First-principles data

At the HISS level, triclinic AgGeSiP3 in P1, no. 1 shows a volume of 19.8 Å³/atom.